Compound; Symmetry; Method; Average interband ε₂ between 800 and 2500 nm
Sc3Zn4Ga4; Immm; r2SCAN meta-GGA; 29